Calculated properties

At the r²SCAN level, fcc yttrium shows a theoretical band gap of 0.00 eV. As measured, Y (phase not stated) has a band gap of 0 eV (metallic, no gap).
At the r²SCAN level, Ir2ZrSi (#63) shows a volume of 15.5 Å³/atom.
According to r²SCAN, Cd3O2S (#9) has an elastic constant (C11) of 119 GPa, an elastic constant (C12) of 78.3 GPa, an elastic constant (C13) of 67.1 GPa, an elastic constant (C22) of 119 GPa, an elastic constant (C23) of 72.0 GPa and an elastic constant (C33) of 118 GPa.
At the r²SCAN level, Np2NCl3 (#12) shows a magnetic moment of 0.00 μB/atom.
At the r²SCAN level, RbErP2O7 (#14) shows a bulk modulus of 37 GPa.
At the r2SCAN+rVV10 level, La3YSe6 (#14) shows an electron effective mass of 1.80 m_e.
At the r²SCAN level, Sr2Pt7 (#166) shows an interband ε2 (0.5 eV) of 85, an interband ε2 (0.75 eV) of 52, an interband ε2 (1 eV) of 44, an interband ε2 (1.25 eV) of 37, an interband ε2 (1.5 eV) of 34 and an interband ε2 (2 eV) of 22.
At the r2SCAN+rVV10 level, ordered LiMg0.5Hg0.5I3 (#146) shows a hole mass (in the ab plane) of 3.4 m_e and a hole mass (along c) of 0.51 m_e.
According to r²SCAN, LaCe3Ac4N8 (#166) has a formation energy of -1.44 eV/atom.
According to r2SCAN+rVV10, TlCuOsCl6 (#5) has an other spins edge below the valence band top of 0.33 eV and an other spins edge above the conduction band bottom of 1.74 eV.
According to r2SCAN+rVV10, (NO2)ClO4 (#15) has a hole mass (along b) of 13 m_e, a hole mass (at 16° from c) of 14 m_e and a hole mass (at 16° from the normal to the bc plane) of 17 m_e.
According to r²SCAN, Ba6Pt2AuN (R3) has a bulk modulus of 29 GPa.